[ωB97X-D3(BJ)] gas-phase protonolysis Sc(N(CH3)2)3 + HI → Sc(N(CH3)2)2I + HN(CH3)2: R_Sc–N (reacting bond in reactant 1) = 2.00 Å, Sc-N Mayer BO (reacting bond, reactant 1) = 0.88, Sc partial charge in the first reactant (Hirshfeld scheme) = 0.68 e, H–I interatomic distance for the bond undergoing reaction in the second reactant = 1.61 Å, H–I Mayer bond order in the second reactant (reacting bond) = 0.99